DFT results

## Zr3Cu4Ge2 [#189], structure optimized with r2SCAN
r²SCAN results
G/A (ballistic) across (0001): 0.206 ×10¹⁵ S/m²
G/A (ballistic) across (10-10): 0.221 ×10¹⁵ S/m²
G/A (ballistic) across (11-20): 0.220 ×10¹⁵ S/m²
G/A (ballistic) across (10-11): 0.228 ×10¹⁵ S/m²

## Ca5Pt3 [#140], structure optimized with r2SCAN
r²SCAN results
G/A (ballistic) across (001): 0.255 ×10¹⁵ S/m²
G/A (ballistic) across (100): 0.203 ×10¹⁵ S/m²
G/A (ballistic) across (110): 0.203 ×10¹⁵ S/m²
G/A (ballistic) across (101): 0.241 ×10¹⁵ S/m²
G/A (ballistic) across (111): 0.231 ×10¹⁵ S/m²

## LaMo6S8 [#148], structure optimized with r2SCAN
PBEsol results
G/A (ballistic) across (0001): 0.224 ×10¹⁵ S/m²
G/A (ballistic) across (10-10): 0.115 ×10¹⁵ S/m²
G/A (ballistic) across (11-20): 0.114 ×10¹⁵ S/m²
G/A (ballistic) across (10-11): 0.154 ×10¹⁵ S/m²

## YCd3 [Fm-3m], r2SCAN structure
PBEsol results
G/A (ballistic) across (001): 0.460 ×10¹⁵ S/m²
G/A (ballistic) across (110): 0.488 ×10¹⁵ S/m²
G/A (ballistic) across (111): 0.519 ×10¹⁵ S/m²

## CsCl-type LuAu, structure optimized with r2SCAN
LAK results
G/A (ballistic) across (001): 0.616 ×10¹⁵ S/m²
G/A (ballistic) across (110): 0.703 ×10¹⁵ S/m²
G/A (ballistic) across (111): 0.752 ×10¹⁵ S/m²

## HfSn [#198], structure optimized with r2SCAN
r2SCAN with spin–orbit coupling results
remark: the lattice has imaginary phonons at 295 K in one or more functionals
G/A (ballistic) across (001): 0.455 ×10¹⁵ S/m²
G/A (ballistic) across (110): 0.457 ×10¹⁵ S/m²
G/A (ballistic) across (111): 0.460 ×10¹⁵ S/m²

## Lu6Ni2Sn [#71], r2SCAN-relaxed structure, a < b < c
LAK results
G/A (ballistic) across (111): 0.157 ×10¹⁵ S/m²

## L12 Pd3Pb, structure optimized with r2SCAN
r2SCAN with spin–orbit coupling results
G/A (ballistic) across (001): 0.0922 ×10¹⁵ S/m²
G/A (ballistic) across (110): 0.0954 ×10¹⁵ S/m²
G/A (ballistic) across (111): 0.0967 ×10¹⁵ S/m²